Simulation summary

| formula | space group | case | method | remark | result |
|---|---|---|---|---|---|
| Sc3As2Te | P-3m1, no. 164 | - | GGA-PBEsol | - | G 55 GPa; modulus of elasticity in tension 135 GPa |
| Cu3GeTa2NbO11 | C2/c, no. 15 | - | r2SCAN+U | - | calculated E_gap 1.66 eV |
| Mo4Nb3Sr3S14F3 | P1, no. 1 | compare: mixture | GGA-PBEsol | - | volume calculated with the PBEsol functional 19.35 Å3/atom; E_f (PBEsol) -1.680 eV atom⁻¹ |
| ordered TlSe0.5S0.5 | Fmmm, no. 69 | (100) face | r2SCAN+rVV10 | may be polar | surface formation energy 0.62 J m⁻² |